First-principles data

Compound; System; Theory; Remark; Result
HgCdTe2(001) [zincblende (100)] with a Pd2Ge(10-11) overlayer; -; r²SCAN+rVV10; this method failed a lab check: work of separation; ideal work of separation (W_sep) 1.21 J/m^2
O as an interstitial at the interface of Ge on Si(001); 1.69×10¹⁴ per cm²; r2SCAN; a nearly equal site gives another shift; "E_seg (from bulk Si) -0.06 eV; E_seg (from bulk Ge) -1.67 eV; transfer energy from bulk Si to bulk Ge 1.60 eV; band offset shift (Ge − Si) 0.05 eV"